CdCu2S8Sn3 (R-3m, no. 166) was studied in the study of doping limits (r2SCAN+rVV10, against HSE06's band edges), where its n-type doping limit below the conduction-band bottom equals -0.21 eV and its p-type doping limit above the valence-band top equals 0.68 eV.

Cu2GaAlS4 (I-4) was studied in the study of doping limits (r2SCAN, against HSE06's band edges), where its n-type doping limit below the conduction-band bottom equals 1.03 eV, its p-type doping limit above the valence-band top equals -0.27 eV and its lower doping limit equals -0.27 eV.

Cu2GeMgTe4 (I-42m, no. 121) was studied in the study of doping limits (r2SCAN+rVV10, against HSE06's band edges), where its n-type doping limit below the conduction-band bottom equals 0.48 eV, its p-type doping limit above the valence-band top equals -0.07 eV and its lower doping limit equals -0.07 eV.

BiCaO3 (P2_1/c, no. 14) was studied in the study of doping limits (r2SCAN, against HSE06's band edges), where its n-type doping limit below the conduction-band bottom equals 1.14 eV.